Computed values

We ran r2SCAN+rVV10 on the HfRu(111) (Pm-3m)/Cu(111) (Fm-3m) interface, fit 2 and found that its work of separation is 3.79 J/m², its minimum distance across the interface d_min is 2.52 Å and its work function difference (HfRu minus Cu) is -0.806 eV.

When Zr4BN3 in No. 221 is calculated with r²SCAN, the total magnetic moment per atom is 0.00 μB/atom.

We ran r²SCAN on the 4H-SiC/Al2O3 interface (remark: a learned potential made the glass) and found that its density of the insulating layer is 2.84 g/cm3 and its high-frequency dielectric constant of the insulator is 2.61.

When amorphous SiO2/HfO2 with an oxide layer of 75% Nd and 25% Sr is calculated with r²SCAN (remark: a learned potential made the glass), the ΔV_th is -0.916 V, the thickness increment Δt is 2.68 Å and the energy relative to the crystalline oxide, normalised per cation is -0.518 eV.